Simulation summary

At the GGA-PBEsol level, neutral V_La (14-fold site) in orthorhombic La₃Pt₂Pd₂Ge₄ (No. 71) (33-atom supercell, referenced to the pure elements) shows a formation energy of 4.32 eV.
At the r²SCAN+rVV10 level, a neutral O vacancy (next to 1 Al and 1 Si) in Ca3Al3Si2TaO14 (P321) (46-atom cell, from the pure elements) shows a formation energy of 6.28 eV.
At the r2SCAN meta-GGA level, neutral V_Ca in tetragonal CaIr₂Ge₂ (No. 139) (25-atom supercell, referenced to the pure elements) shows a formation energy of 3.38 eV.
At the PET-OMat-S (machine-learned potential) level, a neutral Ge vacancy (site 3 of 5) in SnGe3 (C2) (36-atom cell, Sn-rich) shows a formation energy of 1.85 eV.